First-principles data

Formula & Space group & Theory & Remark & Energy of formation [eV per atom] \\
\hline
NiAuCu₂In₈ & I4/mmm & AM05 & doubtful: it includes the strain energy of another functional's geometry & -0.03 \\